Computed values

TiHfCAs (#186)
functional: HSE06 hybrid DFT
lowest zone-center optical phonon frequency (negative if imaginary): 89.66 cm⁻¹

ZnP2 (#164)
functional: r2SCAN+rVV10
lowest zone-center optical phonon frequency (negative if imaginary): 134.9 cm⁻¹

CrSnS2 (R-3m)
functional: DFT (PBEsol)
remark: not the ground state
lowest zone-center optical phonon frequency (negative if imaginary): 23.47 cm⁻¹

MoCo2 (Immm), +2% biaxial strain in the (001) plane
functional: DFT (PBEsol)
lowest zone-center optical phonon frequency (negative if imaginary): 135.5 cm⁻¹

ordered PbSe0.5Te0.5 (#129)
functional: r2SCAN meta-GGA
lowest zone-center optical phonon frequency (negative if imaginary): -43.62 cm⁻¹

cubic SrTiO3 (Pm-3m), +1.12% shear strain between [110] and [001]
functional: DFT (PBEsol)
lowest zone-center optical phonon frequency (negative if imaginary): -84.15 cm⁻¹
average high-frequency dielectric constant: 6.309
directionally averaged long-wavelength refractive index: 2.512
observed: unstrained SrTiO3 (cubic, Pm-3m): refractive index 2.41 (298 K); unstrained SrTiO3 (perovskite, Pm-3m): electronic permittivity 5.2

V3W2 (#139)
functional: r2SCAN meta-GGA
lowest zone-center optical phonon frequency (negative if imaginary): 86.00 cm⁻¹

Lu2Si2O7 (C2/m), +3% biaxial strain in the (100) plane, other dimensions held
functional: r2SCAN meta-GGA
lowest zone-center optical phonon frequency (negative if imaginary): 90.81 cm⁻¹
average high-frequency dielectric constant: 3.075
directionally averaged long-wavelength refractive index: 1.753
observed: Lu2Si2O7 (C2/m): refractive index 1.74 (Ce-doped)

Al2WO6 (#162)
functional: r2SCAN meta-GGA
lowest zone-center optical phonon frequency (negative if imaginary): 263.3 cm⁻¹
c-axis lattice thermal conductivity at 300 K: 26.00 W/(m·K)

rhombohedral WS2, +6.75% shear strain between [11-20] and [0001]
functional: HSE06+D3
lowest zone-center optical phonon frequency (negative if imaginary): 308.3 cm⁻¹

In3Al2Sb5 (Imm2)
functional: r2SCAN meta-GGA
lowest zone-center optical phonon frequency (negative if imaginary): 40.31 cm⁻¹
Tr(κL)/3 at 300 K: 12.90 W/(m·K)
κl,avg (300 K, no isotope scattering): 12.97 W/(m·K)

TiZrSnS6 (#8), -0.8% biaxial strain in the (001) plane
functional: r2SCAN+D3(BJ)
lowest zone-center optical phonon frequency (negative if imaginary): 38.12 cm⁻¹